Calculated properties

With GW (G₀W₀@r2SCAN), we obtain for GaAl<sub>2</sub>Bi<sub>3</sub> in Imm2 (on the lattice of GaAl2Sb3) a calculated band gap of 0.47 eV. With PBEsol, we obtain for TaB in Cmcm a lowest optical phonon at the zone centre (negative if imaginary) of 172.0 cm⁻¹. Calculations on CdGa<sub>4</sub>Sb<sub>4</sub>S in R3m with r2SCAN yield an electron effective mass of 0.04 electron masses. Calculations on Zr4AsP in Imma with PBEsol yield a volume of 18.6 Å³ per atom. Calculations on La<sub>2</sub>Ag<sub>2</sub>SbP in P-6m2 with PBEsol yield an elastic Debye temperature of 259.5 K. With LDA, we obtain for CrFeCoPb in F-43m a calculated band gap of 0.00 eV. With PBEsol, we obtain for Ca2Mg3Pd2 in C2/m (-1% biaxial strain in the (001) plane) a density of states within about 0.2 eV of the Fermi level of 0.493 states/eV per atom, an energy relative to the unstrained cell of 1.045 meV/atom and a mean in-plane stress, positive in tension of -0.755 GPa. Calculations on Ba2F5 in Ibam with PET-MAD-S 1.6 (machine-learned potential) yield a volume of 16.9 Å³ per atom.